Simulation summary

r2SCAN+rVV10 run on C5H11Cl2NO2PtS in P1 finished: 2p orbital population per C atom (occupied states) = 2.8, band center ε_2p − E_VBM of occupied C states = -5.49 eV, 2p orbital population per O atom (occupied states) = 4.6, band center ε_2p − E_VBM of occupied O states = -4.85 eV, 3p orbital population per S atom (occupied states) = 3.7, band center ε_3p − E_VBM of occupied S states = -3.76 eV
DFT-r2SCAN run on Cs3GaGe2O7 in No. 15 finished: 4s orbital population per Ge atom (occupied states) = 0.6, band center ε_4s − E_VBM of occupied Ge states = -6.89 eV, 4p orbital population per Ge atom (occupied states) = 1.0, band center ε_4p − E_VBM of occupied Ge states = -3.66 eV, 2p orbital population per O atom (occupied states) = 5.1, band center ε_2p − E_VBM of occupied O states = -1.87 eV
r2SCAN+rVV10 run on CaPu2Te4 in No. 122 finished: 6d orbital population per Pu atom (occupied states) = 2.2, 5f orbital population per Pu atom (occupied states) = 5.4, band center ε_5f − E_VBM of occupied Pu states = -0.82 eV, 5s orbital population per Te atom (occupied states) = 1.6, band center ε_5s − E_VBM of occupied Te states = -10.77 eV, 5p orbital population per Te atom (occupied states) = 4.5
r2SCAN+rVV10 run on Cl6KRhTl2 in No. 14 finished: 3p orbital population per K atom (occupied states) = 6.0, band center ε_3p − E_VBM of occupied K states = -12.65 eV, 6s orbital population per Tl atom (occupied states) = 1.9, band center ε_6s − E_VBM of occupied Tl states = -3.52 eV, 6p orbital population per Tl atom (occupied states) = 0.8, 4d orbital population per Rh atom (occupied states) = 7.6
DFT-r2SCAN run on AsBaO6V in No. 14 finished: 4p orbital population per As atom (occupied states) = 1.2, band center ε_4p − E_VBM of occupied As states = -4.39 eV, 2p orbital population per O atom (occupied states) = 4.9, band center ε_2p − E_VBM of occupied O states = -2.07 eV
DFT-r2SCAN run on La2RhGe in P21/m finished: 5d orbital population per La atom (occupied states) = 2.1, lanthanum 5d band centre (filled states only, Fermi level at zero) = -1.94 eV, 4f orbital population per La atom (occupied states) = 0.2, lanthanum 4f band centre (filled states only, Fermi level at zero) = -1.57 eV, 4d orbital population per Rh atom (occupied states) = 8.3, rhodium 4d band centre (filled states only, Fermi level at zero) = -2.36 eV
DFT-r2SCAN run on CaGa3 in No. 194 finished: 4s orbital population per Ga atom (occupied states) = 1.2, gallium 4s band centre (filled states only, Fermi level at zero) = -5.54 eV, 4p orbital population per Ga atom (occupied states) = 2.2, gallium 4p band centre (filled states only, Fermi level at zero) = -3.08 eV
r2SCAN+U run on Ba2CuF14MgSb2 in No. 2 finished: 5p orbital population per Ba atom (occupied states) = 6.0, band center ε_5p − E_VBM of occupied Ba states = -10.54 eV, 3d orbital population per Cu atom (occupied states) = 9.1, band center ε_3d − E_VBM of occupied Cu states = -3.29 eV, 5s orbital population per Sb atom (occupied states) = 1.7, band center ε_5s − E_VBM of occupied Sb states = -5.29 eV
DFT-r2SCAN run on LaFeRuGe2 in I-4m2 finished: 4d orbital population per Ru atom (occupied states) = 7.5, ruthenium 4d band centre (filled states only, Fermi level at zero) = -2.43 eV, 4s orbital population per Ge atom (occupied states) = 1.3, germanium 4s band centre (filled states only, Fermi level at zero) = -9.22 eV, 4p orbital population per Ge atom (occupied states) = 2.9, germanium 4p band centre (filled states only, Fermi level at zero) = -3.29 eV
DFT-r2SCAN run on MgRh2Zr in No. 225 finished: 4d orbital population per Zr atom (occupied states) = 3.0, zirconium 4d band centre (filled states only, Fermi level at zero) = -3.10 eV, 4d orbital population per Rh atom (occupied states) = 8.5, rhodium 4d band centre (filled states only, Fermi level at zero) = -2.96 eV
DFT-r2SCAN run on Au4BaIn2 in No. 139 finished: 5p orbital population per Ba atom (occupied states) = 6.0, barium 5p band centre (filled states only, Fermi level at zero) = -13.58 eV, 5d orbital population per Au atom (occupied states) = 9.7, gold 5d band centre (filled states only, Fermi level at zero) = -4.62 eV, 5s orbital population per In atom (occupied states) = 1.3, indium 5s band centre (filled states only, Fermi level at zero) = -5.92 eV
r2SCAN+rVV10 run on AsTe3Y4 in No. 65 finished: 4d orbital population per Y atom (occupied states) = 2.2, 4s orbital population per As atom (occupied states) = 1.5, arsenic 4s band centre (filled states only, Fermi level at zero) = -11.62 eV, 4p orbital population per As atom (occupied states) = 3.9, arsenic 4p band centre (filled states only, Fermi level at zero) = -3.55 eV, 5s orbital population per Te atom (occupied states) = 1.6
DFT-r2SCAN run on Pd3Sn2Ge in P21/m finished: 4d orbital population per Pd atom (occupied states) = 9.3, palladium 4d band centre (filled states only, Fermi level at zero) = -3.59 eV, 5s orbital population per Sn atom (occupied states) = 1.5, tin 5s band centre (filled states only, Fermi level at zero) = -7.43 eV, 5p orbital population per Sn atom (occupied states) = 2.5, tin 5p band centre (filled states only, Fermi level at zero) = -3.48 eV
r2SCAN+rVV10 run on ordered Hg0.25Cd0.75S in No. 215 finished: 5d orbital population per Hg atom (occupied states) = 10, band center ε_5d − E_VBM of occupied Hg states = -6.09 eV, 4d orbital population per Cd atom (occupied states) = 10, band center ε_4d − E_VBM of occupied Cd states = -7.70 eV, 3p orbital population per S atom (occupied states) = 5.2, band center ε_3p − E_VBM of occupied S states = -2.18 eV
r2SCAN+U run on CuIrLa2O6 in No. 11 finished: 5d orbital population per La atom (occupied states) = 1.1, lanthanum 5d band centre (filled states only, Fermi level at zero) = -4.04 eV, 4f orbital population per La atom (occupied states) = 0.2, lanthanum 4f band centre (filled states only, Fermi level at zero) = -2.95 eV, 3d orbital population per Cu atom (occupied states) = 9.2, copper 3d band centre (filled states only, Fermi level at zero) = -4.13 eV
r2SCAN+rVV10 run on ordered Cs0.5Na0.5SnBr3 in No. 146 finished: 5p orbital population per Cs atom (occupied states) = 6.0, band center ε_5p − E_VBM of occupied Cs states = -8.41 eV, 5s orbital population per Sn atom (occupied states) = 1.9, band center ε_5s − E_VBM of occupied Sn states = -5.68 eV, 5p orbital population per Sn atom (occupied states) = 1.5, 4p orbital population per Br atom (occupied states) = 5.5